Simulation summary

With r2SCAN+rVV10, we obtain for TlScThF8 [Amm2, #38] a formation enthalpy of -3.92 eV atom⁻¹.

Calculations on V2WO8 [C2, #5] with DFT (r2SCAN) yield a formation enthalpy of -2.37 eV atom⁻¹.

With DFT (r2SCAN), we obtain for HfSiS [Pnma, #62] a formation enthalpy of -1.00 eV atom⁻¹.

With DFT (r2SCAN), we obtain for K4Au5Bi [Cm] (no spin) a formation enthalpy of -0.37 eV atom⁻¹.

With r2SCAN+rVV10, we obtain for Tl2Cu2HfTe4 [Ibam] a formation enthalpy of -0.40 eV atom⁻¹.

With DFT (r2SCAN), we obtain for CoRhO4 [Fdd2] a formation enthalpy of -1.02 eV atom⁻¹.

Calculations on WON [P21/c] (no spin) with DFT (r2SCAN) yield a formation enthalpy of -1.22 eV atom⁻¹.

Calculations on SrBiO2Cl [I41/amd] with DFT (r2SCAN) yield a formation enthalpy of -2.23 eV atom⁻¹.